Al(Me-amd)(CH3)2 adsorbed on Al-terminated RuAl(100), Me-amd: N,N'-dimethylacetamidinate by rev-vdW-DF2 (remark: this method missed its lab check on binding energies) => harmonic free energy of adsorption at 10 Pa (200 °C) -0.06 eV, harmonic free energy of adsorption at 10 Pa (300 °C) 0.32 eV, harmonic free energy of adsorption at 10 Pa (400 °C) 0.70 eV
NbCl5 adsorbed on the (10-12) facet of NbSi2 with Si as the terminating layer by rev-vdW-DF2 (remark: this method missed its lab check on binding energies) => harmonic free energy of adsorption at 10 Pa (200 °C) -1.12 eV, harmonic free energy of adsorption at 10 Pa (300 °C) -0.83 eV, harmonic free energy of adsorption at 10 Pa (400 °C) -0.54 eV